Formula & Case & Theory & Result \\
\hline
one B atom filling a single Ni vacancy 1.4 Å beneath the Al-terminated (100) facet of NiAl & relaxed B position: off-site & rev-vdW-DF2 & height of B relative to the top atomic plane of the clean surface 0.81 Å; distance of B from the ideal lattice position 2.17 Å; shortest B–Al distance 2.11 Å; partial charge on B from Bader analysis -2.62 e; Δr_max (host atoms) 0.20 Å \\
B adsorbed on Si-terminated ZrSi₂(021) & c < a < b, 1.6 B nm⁻², lowest-energy position & rev-vdW-DF2 & height of B relative to the top atomic plane of the clean surface 0.22 Å; shortest B–Si distance 1.90 Å; shortest B–Zr distance 2.43 Å; partial charge on B from Bader analysis -1.65 e \\
interstitially dissolved boron just under the stepped (211) face of rhodium & B coverage of 1.4 atoms/nm², most favorable site 2.15 to 4.3 Å beneath the surface & rev-vdW-DF2 & height of B relative to the top atomic plane of the clean surface -3.71 Å; shortest B–Rh distance 2.03 Å; partial charge on B from Bader analysis 0.34 e \\
interstitially dissolved boron just under the stepped (211) face of iridium & B coverage of 1.4 atoms/nm², most favorable site 2.15 to 4.3 Å beneath the surface & rev-vdW-DF2 & height of B relative to the top atomic plane of the clean surface -3.73 Å; shortest B–Ir distance 2.06 Å; partial charge on B from Bader analysis 0.38 e \\
TiSi(210) slab with one B atom substituted at the Ti site 0.4 Å below its Si/Ti-terminated surface & b < c < a setting, B moves off the lattice site on relaxation & rev-vdW-DF2 & height of B relative to the top atomic plane of the clean surface -1.19 Å; distance of B from the ideal lattice position 1.34 Å; shortest B–Si distance 2.13 Å; shortest B–Ti distance 2.19 Å; partial charge on B from Bader analysis -1.21 e; Δr_max (host atoms) 0.32 Å \\